First-principles data

ordered Hf0.5Zr0.5O2 (space group Pc, no. 7), Ga_Hf-Ta_Hf pair, polar orthorhombic phase, Hf and Zr in alternate (001) planes, charge +1, spin 1/2, about C1 symmetry, nucleus: Zr with 7 O at 2.01 to 2.35 Å, 2.35 Å from the atom with the most spin by DD-PBE0 on HSE06 geometries (remark: a lower, rearranged state exists; the isotropic part lacks core polarization) => anisotropic component (A∥ − A_iso)/2 of the ⁹¹Zr hyperfine tensor -0.43 MHz
monoclinic ZrO2 (space group P21/c), N on O's site next to N on O's site, charge +3, spin 1/2, on the O site with 3 Zr at a mean 2.09 Å and the O site with 3 Zr at a mean 2.09 Å, about C1 symmetry, nucleus: Zr with 6 O at 2.04 to 2.26 Å and 1 N at 2.49 Å, 2.49 Å from the atom with the most spin by HSE06 (remark: the isotropic part lacks core polarization) => anisotropic component (A∥ − A_iso)/2 of the ⁹¹Zr hyperfine tensor -3.16 MHz